Simulation summary

Within PET-MAD-S 1.6 (machine-learned potential), Cd2PbSSeTe (space group I4mm) is found to have a cell volume per atom of 26.2 A^3/atom.
Within DFT (r2SCAN), NiCuTe (space group F-43m) is found to have an electron-phonon coupling parameter of 0.463 and a conduction-electron mean free path at room temperature of 5.958 nm.